DFT results

free-standing (101) slab of polar orthorhombic (Pca21) Hf₀.₅Zr₀.₅O₂ with 6 cation layers, [001] polar axis, Hf and Zr on alternating atomic planes, pristine surfaces by r2SCAN+rVV10 (remark: the same calculation in HSE06 missed its lab check; the k-mesh can miss a band edge) => ionisation energy (from the bulk band edge, polarization's positive face) 6.55 eV, ionisation energy (from the bulk band edge, polarization's negative face) 7.46 eV
M-phase (P21/c) ZrO₂ (001) film with 6 layers of metal ions and vacuum on both sides, after adsorption of 1 H₂O per 27 Å² on each of the two surfaces by one-shot HSE06 on r2SCAN+rVV10 orbitals and geometries (remark: this method missed its lab check; sensitive to the arrangement of H; the k-mesh can miss a band edge) => ionisation energy (from the bulk band edge, mean of both faces) 7.80 eV
freestanding (100)-oriented tetragonal HfO₂ (P42/nmc) thin film with a thickness of 8 cation layers, planes indexed using lattice constants 3.6, 3.6, 5.2 Å, surface oxygen replaced by NH, 3 on each face of the 37 Å² cell by r2SCAN+rVV10 (remark: not checked against measurements; it may have no barrier to the lower form; sensitive to the arrangement of H; only metastable; the k-mesh can miss a band edge) => ionisation energy (mean of both faces) 4.69 eV, electron affinity (mean of both faces) 0.94 eV, calculated band gap (counting any surface states) 3.8 eV
free-standing (11-20) film of 3 cation layers cut from hexagonal (P-3m1) La2O3, indices in the a, b, c = 3.9, 3.9, 6.1 Å setting, adsorbate-free by one-shot HSE06 on r2SCAN+rVV10 orbitals and geometries (remark: not checked against measurements; the k-mesh can miss a band edge) => ionisation energy (mean of both faces) 4.99 eV, electron affinity (mean of both faces) 1.02 eV, calculated band gap (counting any surface states) 4.0 eV